Simulation summary

1. BAs (F-43m), uniaxial tension along [100] superimposed on a constant hydrostatic tensile stress of 2 GPa, other stress components relaxed, stress and strain relative to the hydrostatic state: PBEsol true stress at 1% elongation 2.44 GPa, true stress at 2.5% elongation 6.11 GPa, true stress at 5% elongation 12.2 GPa, true stress at 7.5% elongation 18.0 GPa, true stress at 10% elongation 23.6 GPa, true stress at 12.5% elongation 28.8 GPa
2. CeO2 (Fm-3m), fluorite-type structure, in tension along [100], other stresses relaxed: PBEsol true stress at 1% elongation 3.03 GPa, true stress at 2.5% elongation 7.44 GPa, true stress at 5% elongation 14.6 GPa